First-principles data

TaWS2Se2 (P3m1), P(S) center (next to 3 W), 25% P by optB88-vdW → density of electronic states g(E) within roughly 0.4 eV on either side of the Fermi level 0.256 states/eV per atom
C15b Laves phase MgCu4Sn, Bi(Sn) center, 1 in 4 by GGA-PBE → substitution energy 0.6 eV
M'-type yttrium tantalate, (010) surface, 5.4 Å film by HSE06@PBE → VBM depth below vacuum 8.9 eV
AlIn5As6 (Cm), (010) surface, 12.7 Å film by GGA-PBEsol → E_surf 0.5 J/m2
Li4MgHg2Ge (R3m), (11-20) surface, 11.4 Å film by r2SCAN+SOC → density of electronic states g(E) within roughly 0.2 eV on either side of the Fermi level 0.256 states/eV per atom
Hf2ZrC3 (P-3m1) by GGA-PBEsol → density of electronic states g(E) within roughly 0.4 eV on either side of the Fermi level 0.147 states/eV per atom
HfSeTe (P3m1) by MS2 → density of electronic states g(E) within roughly 0.2 eV on either side of the Fermi level 0.206 states/eV per atom, average vF 4.066 10⁵ m/s
2H-molybdenum ditelluride (P63/mmc), atomically thin sheet, 1 layer by rev-vdW-DF2 → average electron effective mass 0.58 m_0